DFT results

Q³ α-cristobalite SiO₂(101) surface (4.9 SiOH nm⁻²), band of the bend of OH bonded to Si (mixed with the Si-O stretch of OH bonded to Si; the higher in wavenumber of 2 such; one mode per cell) at the reacting site after the step O-HfI3* + H2S → O-HfI2(SH)* + HI (earlier: HfI4 binds at O-H and loses I as HI), 1.6 nm² cell by r2SCAN+rVV10 (remark: the product may have lower forms) -> share of the named motion in the band 57 %
β-Si₃N₄(0001) with NH₂ and NH coverages of 6.0 and 6.0 nm⁻², band of the rock of NH2 bonded to Si (the lower in wavenumber of 2 such; one mode per cell) at the reacting site after the step N-MoF5* + NH3 → N-MoF4(NH2)* + HF (earlier: MoF6 binds at N-H and loses F as HF; one surface proton had also moved), 1.5 nm² cell by r2SCAN+rVV10 (remark: the product may have lower forms) -> share of the named motion in the band 78 %
hydroxyl-terminated α-Al₂O₃(0001) (15.3 μ-OH/nm²), band of the antisymmetric Hf-O stretch of O bonded to two Al and Hf (mixed with the Al-O stretch of O bonded to two Al and Hf; one mode per cell) at the reacting site after the step O-H* + O-Hf(OH)3* → (O)2Hf(OH)2* + H2O (earlier: HfCl4 binds at O-H and loses Cl as HCl, then H2O replaces the grafted group's Cl with OH, releasing HCl (three times)), 1.4 nm² cell by r2SCAN+rVV10 (remark: the product may have lower forms; less sure, as it couples to atoms that were held) -> share of the named motion in the band 51 %
Mo(110) with no preadsorbed species, band of the bend of CH bonded to two C and two Mo (mixed with the C-C stretch of C bonded to three C and Mo; one mode per cell) at the reacting site after the step Pt(MeCp)Me3 → Pt(MeCp)Me2* + Me*, 1.1 nm² cell by r2SCAN+rVV10 (remark: other bonds also changed, which the equation doesn't show; the product may have lower forms) -> share of the named motion in the band 50 %
amorphous InGaZnO₄ surface with 6.9 OH groups per nm², band of the rock of CH3 bonded to C (mixed with the rock of CH2 bonded to C and N; the higher in wavenumber of 2 such; one mode per cell) at the reacting site before the step O-SiH2(NEt2)* + H2O → O-SiH2(OH)* + HNEt2 (earlier: SiH2(NEt2)2 binds at O-H and loses NEt2 as HNEt2), 1.2 nm² cell by r2SCAN+rVV10 (remark: one small patch, and a learned potential made the glass) -> share of the named motion in the band 46 %
aminated monoclinic HfO₂(001) covered with bridging NH₂ (3.8 per nm²) and bridging OH (3.8 per nm²), band of the rock of NH2 bonded to two Hf (3 modes per cell) at the reacting site before the step N-H* + HfCl4 → N-HfCl3* + HCl, 1.1 nm² cell by r2SCAN+rVV10 -> share of the named motion in the band 80 %
Ru(0001) with no preadsorbed species, band of the skeletal bend at N bonded to two C and two Ru (mixed with the antisymmetric Ru-N stretch of N bonded to two C and two Ru; skeletal bend at Ru bonded to N and 9 Ru; the lower in wavenumber of 2 such; one mode per cell) at the reacting site after the step Ti(NMe2)4 → Ti(NMe2)3* + NMe2*, 1.0 nm² cell by r2SCAN+rVV10 (remark: the product may have lower forms) -> share of the named motion in the band 45 %
(2×1) reconstruction of clean Si(001), band of the rock of GeH2 bonded to two Ge (mixed with the wag of H bonded to Ge and Si; one mode per cell) at the reacting site after the step Ge2H6(g) → Ge2H5* + H* (at the two atoms of one dimer (bare Ge and bare Ge)), 2.4 nm² cell by r2SCAN+rVV10 (remark: the product may have lower forms) -> share of the named motion in the band 64 %